Simulation summary

HSE06 + transition-state theory with a kT/h prefactor run on regular Ga-O bond near the interface of amorphous Al2O3 on β-Ga2O3(-201), 1.8 Å into the β-Ga2O3 from interface 1, total charge 0, reaction: Ga-O + H2 → Ga-H + H-O (remark: one path at one site in one model; the products have a lower arrangement; not checked against measurements) finished: log10 k_−1 (k_−1 in s⁻¹, reverse step, ZPE-corrected) at 125 °C = 10.8, log10 k_−1 (k_−1 in s⁻¹, reverse step, ZPE-corrected) at 400 °C = 11.9
r2SCAN+rVV10 run on BaTiO3 (perovskite), (111) film clamped to the lattice of SrRuO3, space group R3m, pseudocubic axes a ≤ b ≤ c (remark: not checked against measurements) finished: a = 3.957 Å, lattice parameter b = 3.957 Å, lattice constant c = 3.957 Å, cell volume per formula unit = 61.89 Å³, average cation–anion–cation bond angle between linked octahedra = 173.7 °, maximum angular distortion of the unit cell from 90° = 1.4 °
transition-state theory on CCSD(T)//PBE0-D3(BJ) with Lindemann falloff run on gas-phase reaction SiF3N(CH3)2 → CH3NCH2 + SiHF3 (remark: the same calculation in ωB97M-V missed its lab check on main-group rates) finished: log10 k(T, p) in s⁻¹ for T = 300 °C, p = 100 Pa, bath gas N2 = -17.6
CCSD(T)//ωB97X-D3(BJ) run on gaseous RuBr(CO)2, name: bromodicarbonylruthenium (remark: not checked against measurements) finished: vertical IE = 9.35 eV, first adiabatic ionization energy = 8.65 eV, EA_v = 2.70 eV, EA (adiabatic) = 2.96 eV, VDE (anion) = 3.08 eV